Compound & Space group & Case & Theory & Remark & Result \\
\hline
In$_2$RhS$_4$ & #74 & neutral In-site vacancy (4-fold site), 28-atom cell, from the pure elements & DFT-PBEsol & - & formation energy E$_f$ 0.91 eV \\
Mo$_2$TaTi$_2$ & #166 & - & r2SCAN+SOC & - & formation enthalpy -0.14 eV atom⁻¹ \\
Sn$_2$NbS$_4$Se$_2$ & #12 & 2D form, 1 layer & HISS & - & calculated energy band gap 0.00 eV \\
AgAuZrHf & #99 & (1 1 0) facet, 12.2 Å film & DFT-PBEsol & - & mean density of states in a window of roughly ±0.2 eV centred on E$_F$ 0.662 states/eV per atom \\
PbInPt$_2$Ba$_2$Ge$_4$ & #99 & - & DFT-PBEsol & - & V/N 23.3 A^3/atom \\
PdCs$_2$H$_4$ & #136 & neutral H-site vacancy (site 2 of 2), 28-atom cell, from the pure elements & DFT (r2SCAN) & - & formation energy E$_f$ 1.18 eV \\
Al$_5$ZnCo$_4$ & #123 & (1 1 0) facet, 6.0 Å film & BEEF-vdW & - & workfunction 4.90 eV \\
AlTa$_3$C$_2$ & #194 & - & hybrid DFT (HSE06) & - & mean density of states in a window of roughly ±0.4 eV centred on E$_F$ 0.118 states/eV per atom \\
AlGa$_5$As$_4$Sb$_2$ & #156 & - & DFT (r2SCAN) & - & unit cell dimension a 4.108 Å; cell length c 20.34 Å \\
Pt$_3$SeS$_5$ & #8 & 2D form, 2 layers & DFT (LDA) & doubtful & EA 4.73 eV \\
CaGe2O5 & P-1 & Zn substituting for Ge (site 3 of 3), 1 in 8 & DFT-PBEsol & - & M$_{tot}$ per cell 2 Bohr magnetons; highest spin moment of any atom 0.362 Bohr magnetons \\
LaCo2 & P6/mmm & (11-20) surface, 7.8 Å film & AM05 & - & magnetic moment per atom 0.61 μB/atom \\
AlGa$_6$Sb$_7$ & #1 & Zn on the Ga site (site 5 of 6), 1 in 12 & DFT-PBEsol & doubtful & substitutional energy 0.32 eV \\
TiRbSe$_2$ & #15 & - & SevenNet-0 (machine-learned potential) & - & V/N 34.1 A^3/atom \\
Sc$_2$Ba$_2$Sb$_2$P & #139 & (1 0 0) facet, 9.8 Å film & hybrid DFT (HSE06) & - & mean density of states in a window of roughly ±0.2 eV centred on E$_F$ 0.407 states/eV per atom \\
Ba3SrAu4 & Im-3m & - & DFT (r2SCAN) & - & mean density of states in a window of roughly ±0.4 eV centred on E$_F$ 0.720 states/eV per atom \\